Calculated properties

Task: estimate the rev-vdW-DF2 result for the CCO/Ir(211) adsorption system (remark: this method missed its lab check).
Answer: ΔEf (vs. CH4(g), H2O(g), H2(g)) 2.63 eV

Task: estimate the ωB97M-V//ωB97X-D3(BJ) result for the gas-phase dissociation RuF2(CO)2⁺ → RuF(CO)2⁺ + F (remark: not checked against measurements; a ground state's spin is unsure).
Answer: dissociation energy at 0 K 3.37 eV